DFT results

rock-salt SrO in Fm-3m, Ag substituting for Sr, 25% Ag by DFT (LDA) (remark: doubtful) → net magnetic moment of the simulation cell (spin only) 0.092 μ_B, largest atomic spin magnetic moment 0.028 μ_B